Simulation summary

According to r²SCAN+rVV10, rhombohedral Si2S3 (space group R-3m) (remark: without LO-TO splitting) has a top optical phonon of 498 cm⁻¹.

At the r²SCAN level, tetragonal Pd4S (space group P-421c) (+1.2% uniaxial strain along [100]) (remark: without LO-TO splitting) shows a top optical phonon of 309 cm⁻¹.

According to PET-OMAD-S (machine-learned potential), orthorhombic Y2AlSi2 (space group Immm) (+0.5% biaxial strain in the (001) plane) (remark: without LO-TO splitting) has a top optical phonon of 380 cm⁻¹.

According to PBEsol, orthorhombic Sc2HfO (space group Cmmm) (remark: without LO-TO splitting) has a top optical phonon of 489 cm⁻¹.

At the PBEsol level, BaMgPd2Zn2 (space group P-3m1) (-0.5% biaxial strain in the (11-20) plane) (remark: without LO-TO splitting) shows a top optical phonon of 244 cm⁻¹.

At the LDA level, SrAg5 (space group P6/mmm) (+3% biaxial strain in the (11-20) plane) (remark: without LO-TO splitting) shows a top optical phonon of 233 cm⁻¹.

According to LDA, trigonal AgIn2SnBi (space group P3m1) (remark: without LO-TO splitting) has a top optical phonon of 144 cm⁻¹.

According to HSE06, rhombohedral Al3B2As5 (space group R3m) (+1.2% biaxial strain in the (10-10) plane) (remark: without LO-TO splitting) has a top optical phonon of 664 cm⁻¹.

According to r²SCAN+D3(BJ), rhombohedral CaBr2 (space group R-3m) (remark: without LO-TO splitting) has a top optical phonon of 219 cm⁻¹.

At the r²SCAN level, orthorhombic CaTa2O6 (space group Imm2) (remark: without LO-TO splitting) shows a top optical phonon of 956 cm⁻¹.

According to MACE-MPA-0 (machine-learned potential), tetragonal NiLiZn5 (space group P4/mmm) (remark: without LO-TO splitting) has a top optical phonon of 340 cm⁻¹.

According to WC, hexagonal CsYS2 (space group P63/mmc) (remark: without LO-TO splitting) has a top optical phonon of 308 cm⁻¹.